Simulation summary

## ScZrPd4Ga2 (space group P-6m2, no. 187), neutral scandium on the zirconium site (ScZr), relative to the pure elements, supercell of 32 atoms
r2SCAN results
formation enthalpy: -0.4 eV

## ScIn2AlN4 (space group P2/m, no. 10), neutral indium-site vacancy (VIn) (site 1 of 2), relative to the pure elements, supercell of 32 atoms
PBEsol results
remark: doubtful
formation enthalpy: 3.2 eV

## TaV3Te8 (space group P-6m2, no. 187), neutral vanadium on the tellurium site (site 2 of 4), relative to the pure elements, supercell of 36 atoms
LDA results
remark: doubtful: it includes the strain energy of another functional's geometry
formation enthalpy: 3.6 eV

## Zr4GaPN2 (space group P-6m2), neutral P vacancy, 32-atom cell, from the pure elements
r²SCAN+SOC results
formation enthalpy: 3.2 eV

## La2Au3Zn6 (space group P31m), neutral La-on-Zn antisite (8-fold site), 33-atom cell, from the pure elements
HSE06 results
remark: doubtful: it includes the strain energy of another functional's geometry
formation enthalpy: 1.1 eV

## Fe2Pt2PdNi3 (space group P4mm, no. 99), neutral nickel on the iron site (NiFe) (next to 4 Ni, 4 Pd and 4 Pt), relative to the pure elements, supercell of 32 atoms
r2SCAN results
formation enthalpy: 0.6 eV

## SrScPt2Zn (space group I-4m2, no. 119), neutral platinum self-interstitial (Pt_i), relative to the pure elements, supercell of 25 atoms
PBEsol results
formation enthalpy: 1.0 eV

## HfZr2TiO8 (space group C2/m, no. 12), neutral oxygen-site vacancy (VO) (next to 1 Hf, 1 Ti and 1 Zr), relative to the pure elements, supercell of 36 atoms
r2SCAN results
formation enthalpy: 6.6 eV

## Au2Ag2In (space group R3m, no. 160), neutral gold-site vacancy (VAu) (next to 9 Au and 3 In), relative to the pure elements, supercell of 35 atoms
MACE-MPA-0 (machine-learned potential) results
formation enthalpy: 0.2 eV

## Zr4AsN2S (space group P-6m2, no. 187), neutral zirconium-site vacancy (VZr) (site 1 of 2), relative to the pure elements, supercell of 32 atoms
r²SCAN+SOC results
remark: doubtful: it includes the strain energy of another functional's geometry
formation enthalpy: 1.9 eV

## Ti4ZnN2 (space group Cmcm, no. 63), neutral titanium-site vacancy (VTi) (4-fold site), relative to the pure elements, supercell of 42 atoms
PBEsol results
formation enthalpy: 5.1 eV

## La2Ru2GeSi (space group P4mm, no. 99), neutral germanium on the silicon site (GeSi), relative to the pure elements, supercell of 24 atoms
HSE06 results
remark: doubtful: it includes the strain energy of another functional's geometry
formation enthalpy: 0.3 eV

## Hf3TaNi2 (space group Fmm2, no. 42), neutral nickel on the hafnium site (NiHf) (next to 7 Hf, 4 Ni and 4 Ta), relative to the pure elements, supercell of 36 atoms
MACE-MPA-0 (machine-learned potential) results
formation enthalpy: 0.3 eV

## BaMg2FeH8 (space group P-3m1), neutral H vacancy (1-fold site), 36-atom cell, from the pure elements
r2SCAN results
formation enthalpy: 1.4 eV

## Cd3Sn3WO12 (space group R3, no. 146), neutral oxygen self-interstitial (O_i), relative to the pure elements, supercell of 38 atoms
HSE06 results
formation enthalpy: 1.1 eV

## Na4NiTeO6 (space group P-1, no. 2), neutral nickel-site vacancy (VNi), relative to the pure elements, supercell of 48 atoms
r2SCAN results
formation enthalpy: 4.0 eV

## Sc4Rh2PdZn (space group R-3m, no. 166), neutral zinc-site vacancy (VZn), relative to the pure elements, supercell of 32 atoms
HSE06 results
remark: doubtful: it includes the strain energy of another functional's geometry
formation enthalpy: 0.7 eV

## Zr4C3P (space group P63/mmc), neutral C vacancy (site 1 of 2), 48-atom cell, from the pure elements
PET-OMAD-S (machine-learned potential) results
formation enthalpy: 1.5 eV

## Ca2Au4AgGa3 (space group P-4m2, no. 115), neutral calcium-site vacancy (VCa), relative to the pure elements, supercell of 30 atoms
PET-OMAD-S (machine-learned potential) results
formation enthalpy: 3.1 eV

## Pb6S5Te (space group C2/m, no. 12), neutral sulfur-site vacancy (VS) (site 2 of 3), relative to the pure elements, supercell of 36 atoms
r²SCAN+rVV10+SOC results
remark: doubtful: it includes the strain energy of another functional's geometry
formation enthalpy: 2.4 eV

## ordered PtS0.8Se1.2 (space group P-3m1, no. 164), neutral platinum-site vacancy (VPt) (site 3 of 3), relative to the pure elements, supercell of 60 atoms
r²SCAN-L results
remark: doubtful: it includes the strain energy of another functional's geometry
formation enthalpy: 4.0 eV

## YHfSb (space group P4/nmm), neutral H interstitial, 24-atom cell, from the pure elements
HSE06 results
remark: doubtful: it includes the strain energy of another functional's geometry
formation enthalpy: -0.7 eV

## Ba6PdN (space group C2/m), neutral H interstitial, 32-atom cell, from the pure elements
SG4 results
remark: doubtful: it includes the strain energy of another functional's geometry
formation enthalpy: -0.6 eV

## Ba3Sc2WO9 (space group P-3m1, no. 164), neutral scandium-site vacancy (VSc), relative to the pure elements, supercell of 30 atoms
PBEsol results
formation enthalpy: 13.5 eV

## CdHg6Te7 (space group P1), neutral Cd-on-Hg antisite (site 4 of 6), 28-atom cell, from the pure elements
PBEsol results
formation enthalpy: -0.5 eV

## Hf2IrAl3 (space group R-3m), neutral Hf vacancy, 24-atom cell, from the pure elements
PET-OMAD-S (machine-learned potential) results
formation enthalpy: 2.6 eV

## Fe3PtNi4 (space group Pmmm, no. 47), neutral platinum-site vacancy (VPt), relative to the pure elements, supercell of 32 atoms
r2SCAN results
formation enthalpy: 1.7 eV

## Sc6Sn2O (space group P-3m1), neutral Sc-on-Sn antisite, 27-atom cell, from the pure elements
AM05 results
remark: doubtful: it includes the strain energy of another functional's geometry
formation enthalpy: 2.2 eV

## IrZnGa (space group P-62m, no. 189), neutral zinc-site vacancy (VZn), relative to the pure elements, supercell of 27 atoms
MACE-MPA-0 (machine-learned potential) results
formation enthalpy: 1.3 eV

## MgPd6Zn5 (space group Cmmm, no. 65), neutral zinc-site vacancy (VZn) (site 2 of 3), relative to the pure elements, supercell of 36 atoms
r2SCAN results
formation enthalpy: 1.7 eV

## LiH3Se2O6 (space group Pc, no. 7), neutral oxygen-site vacancy (VO) (site 4 of 6), relative to the pure elements, supercell of 48 atoms
LDA results
remark: doubtful: it includes the strain energy of another functional's geometry
formation enthalpy: 3.4 eV

## CoAl5 (space group I4/mcm, no. 140), neutral aluminum-site vacancy (VAl) (2-fold site), cobalt-rich, 24 atoms/cell
OFR2 results
remark: doubtful: it includes the strain energy of another functional's geometry
formation enthalpy: 1.4 eV